DFT results

When Ge_(1−x)Si_x (x = 50%) doped with 10^19.5 cm⁻³ Ga and grown at 850 °C is calculated with HSE (25% exact exchange in Si, 33% in Ge) defect energies with mass action (remark: in holes, at the solubility limit), the log₁₀(doping limit/cm⁻³) is 20.21. We ran DFT (r2SCAN) on monoclinic YO(OH) and found that its net spin moment is 0.0 μB/atom. When GaAs:C ([C] = 10^15.4 cm⁻³, growth temperature 480 °C, anion share 0.8) is calculated with VASP (PBEsol) (remark: an upper limit), the log10 of the compensating charge concentration in cm⁻³ is 12 and the log10 of the solid solubility limit in atoms/cm³ is 10.00. When NaLuTe$_2$ (R-3m, rhombohedral) (gap: HSE06, wavelength: 589, thickness: 500) is calculated with r2SCAN with independent particles and HSE06's gap, where absorption reaches 1 per μm (remark: by direct transitions alone, 1.30 eV above the indirect gap), the E(α = 1 μm⁻¹) is 3.25 eV. We ran DFT (r2SCAN) on Cu$_2$Al (Fddd, orthorhombic) and found that its density is 6.90 g/cm^3, its energy above the lowest-energy combination of other phases is 49 meV per atom, its energy of cohesion is 3.98 eV atom⁻¹ and its N(E$_F$) is 0.24 per eV per atom. We ran DFT (r2SCAN) on MgCuP (Pnma, orthorhombic) and found that its density is 4.48 g/cm^3, its energy above the lowest-energy combination of other phases is -13 meV per atom and its energy of cohesion is 3.51 eV atom⁻¹. We ran DFT (r2SCAN) on LaCoNi (Imma, orthorhombic) and found that its density is 8.61 g/cm^3, its energy above the lowest-energy combination of other phases is 88 meV per atom, its energy of cohesion is 4.52 eV atom⁻¹ and its N(E$_F$) is 0.48 per eV per atom. We ran learned potential, on a structure that it relaxed and DFT didn't on a ScCu$_2$(110) slab (I4/mmm, tetragonal) and found that its H adsorption energy from a machine-learned potential (structure relaxed with the same potential) is -0.60 eV, its E$_{ads}$(CH$_3$) from MLIP relaxation is 0.43 eV and its hydrogen adsorption energy minus CH$_3$ adsorption energy, relaxed and evaluated with a machine-learning interatomic potential is -1.03 eV.